Simulation summary

compound	system	theory	remark	largest displacement of a host atom [Å]	strain energy of the host lattice [eV]
Si-terminated NiSi2(111) with subsurface interstitial S	S coverage of 2.0 atoms/nm², most favorable site at most 2.58 Å beneath the surface	rev-vdW-DF2	a host atom moved far off its site; metastable, as a structure with a displaced host atom lies lower	1.45	3.47
transition-state structure for F diffusing into ZrSi2(021) (Si termination)	axes c < a < b, 1.6 F atoms/nm², between its most stable site on the surface and that up to 2.58 Å deep	rev-vdW-DF2	-	1.80	2.00